Simulation summary

Pd2Ni2AgIn5 (P3m1), neutral In monovacancy (site 4 of 5), supercell of 30 atoms | PBEsol | density of electronic states g(E) within roughly 0.4 eV on either side of the Fermi level 0.456 states/eV per atom
Mg4Au3Ga (P4/mmm), neutral Au on the Ga site, supercell of 32 atoms | rMS-RPBEl | density of electronic states g(E) within roughly 0.4 eV on either side of the Fermi level 0.269 states/eV per atom
ordered Cd0.5Hg0.5Se0.5Te0.5 (R3m), neutral Cd monovacancy, supercell of 28 atoms | HSE06 | calculated largest energy gap near the Fermi level 0.232 eV | calculated energy gap between occupied and unoccupied states 0.000 eV
Gd2S3-type Y2O3 (Pnma), (001) surface, 12.8 Å film | r2SCAN | valence band maximum below the vacuum level 4.23 eV
MgPtCu4 (F-43m), neutral Cu monovacancy, 24-site supercell, all Δμ = 0 relative to the elemental phases | r2SCAN+SOC | ΔEf 0.77 eV
BaAgGa6 (P4/mmm) | HSE12s (remark: doubtful: the average over energy may be far from the value at the Fermi level itself, and can even change the other way) | density of electronic states g(E) within roughly 0.4 eV on either side of the Fermi level 0.261 states/eV per atom
As2S2Se (P2_1/c), 2D form, 2 layers thick | r2SCAN+D3(BJ) | cleavage energy Ecl 0.35 J/m²
lead diselenide (I4/mcm) | AM05 | calculated energy gap between occupied and unoccupied states 0.000 eV
(11-20)-oriented tin carbide surface (R-3m), film thickness 5.3 Å | PBEsol | density of electronic states g(E) within roughly 0.2 eV on either side of the Fermi level 0.399 states/eV per atom
Ta2MoN3 (P-62m), (10-10) surface, 13.4 Å film | HSE06 | calculated Eg 0.00 eV
(11-20)-oriented Ba2PtNi surface (R3m), film thickness 6.5 Å | optPBE-vdW | work function Φ 2.75 eV
Ba5InGa2 (Fmmm), Zn replacing Ga, substituted fraction x = 1/8 | PBEsol | substitution energy E_sub 0.59 eV